Computed values

compound & space group & system & functional & remark & result \\
\hline
Au6GeBi2 & P-3m1 & (0001) surface, 12.3 Å film & PBEsol & - & surface energy γ 0.74 J m-2 \\
Pd3PtCd2 & P4/mmm & - & PET-OMat-S (machine-learned potential) & - & VRH shear modulus G 44.45 GPa; Hill Young's modulus EH 120.1 GPa; C11 177.7 GPa; C12 93.42 GPa; C13 124.8 GPa; C33 170.0 GPa \\
MnFe5Co6 & No. 71 & neutral manganese antisite on the cobalt site (next to 6 Fe and 2 Mn), 24-atom simulation cell & HSE06 & - & electronic DOS in a window of about ±0.4 eV centered on the Fermi energy 0.182 states/eV per atom; spin polarisation in the vicinity of the Fermi level 33.71 %; net spin magnetisation per cell 61.98 μ_B; maximum atom-resolved spin moment 3.916 μ_B \\
InAl5P4Sb2 & No. 156 & - & MS1 & - & electronic DOS in a window of about ±0.4 eV centered on the Fermi energy 0.086 states/eV per atom \\
Zr2PdAl3 (10-10) surface & No. 194 & 9.2 Å thick film & r2SCAN & - & work function Φ 3.75 eV \\
Cs2BiF6 (111) surface & No. 225 & 10.7 Å thick film & PET-MAD-S 1.6 (machine-learned potential) & - & surface energy γ 0.11 J m-2 \\
CaPd2PAs & I4mm & (100) surface, 8.4 Å film & HSE06 & - & work function Φ 4.11 eV \\
CaLa2P (11-20) surface & No. 166 & 8.0 Å thick film & HISS+SOC & - & work function Φ 2.75 eV \\
ZrSc2RhCu2Al3 & No. 38 & - & PBEsol & - & electronic DOS in a window of about ±0.4 eV centered on the Fermi energy 0.690 states/eV per atom; ΔH_mix relative to Zr3RhCu2Al3 (P-62m) and Sc3RhCu2Al3 (P-62m) 10.90 meV per atom \\
Sc6Ru5Sn & No. 12 & substitutional tungsten on the scandium site (9-fold site), substitution level 1/12 & PBEsol & - & energy of substitution 1.24 eV \\
SrSc2Te4 & No. 11 & substitutional yttrium on the strontium site, substitution level 1/4 & HSE06 & doubtful: it includes the strain energy of another functional's geometry & energy of substitution 0.56 eV \\
SrYPb6 & No. 225 & neutral strontium antisite on the yttrium site, 32 atoms per supercell, pure elements as reference & LDA & doubtful: it includes the strain energy of another functional's geometry & ΔEf -0.69 eV \\
MgCd3Te3Se & No. 160 & - & SCAN & - & hole effective mass (harmonic mean over directions) 0.266 m_0; ΔH_mix relative to MgCd3Te4 (P-43m) and MgCd3Se4 (P-43m) 10.68 meV per atom \\
Fe5Ni6Cu & Cmmm & (010) surface, 5.3 Å film & PBEsol & - & work function Φ 4.81 eV \\
AgSeO3 & No. 2 & 2D form, 1-layer & LDA & doubtful: it includes the strain energy of another functional's geometry & formation enthalpy -0.61 eV/atom \\
La2Au4Ga3Al & No. 21 & substitutional palladium on the gold site (site 2 of 3), substitution level 1/12 & PBEsol & - & electronic DOS in a window of about ±0.4 eV centered on the Fermi energy 0.524 states/eV per atom \\
Sr2InSn (100) surface & No. 11 & 12.5 Å thick film & r2SCAN+SOC & doubtful: it includes the strain energy of another functional's geometry & surface energy γ 0.72 J m-2 \\
Ca4PdIn & No. 15 & - & rev-vdW-DF2 & - & theoretical energy gap 0.00 eV \\
RuCo2PtAl4 & No. 166 & neutral aluminum antisite on the platinum site, 32-atom simulation cell & optB88-vdW & - & electronic DOS in a window of about ±0.4 eV centered on the Fermi energy 0.430 states/eV per atom \\
HfPt2S6 & R-3 & - & r2SCAN+D3(BJ) & - & hole effective mass (harmonic mean over directions) 1.138 m_0 \\
ilmenite NiTiO3 & R-3 & - & HSE06 & not the ground state & theoretical energy gap 4.07 eV \\
Fr2NiCl6 (110) surface & No. 225 & 7.3 Å thick film & HSE06 & - & E_vac − E_CBM 5.27 eV \\
Hf2Ni3CuAl2 & No. 156 & - & PBEsol & - & electronic DOS in a window of about ±0.4 eV centered on the Fermi energy 0.529 states/eV per atom \\
NbNi2Te2Se & No. 11 & 2D form, 1-layer & PBEsol & - & work function Φ 4.60 eV \\